Simulation summary

According to r²SCAN, HfNb3Al2C2 (P3m1) has a shear modulus μ of 121 GPa and a Young's modulus of 294 GPa. At the r²SCAN+rVV10 level, orthorhombic HfBeB$_{4}$ (Cmmm, orthorhombic) shows a γ (most stable face and termination) of 2.29 J m-2 and a work function Φ for the most stable facet and termination of 4.66 eV. According to r²SCAN, the (001) monoclinic KTbPdO$_{3}$ surface (C2/m, monoclinic) (remark: 4f levels left out) has an ionization potential (IP) of 2.28 eV. According to r²SCAN, Hf4NiRh (F-43m) has a cell volume per atom of 18.5 Å³/atom.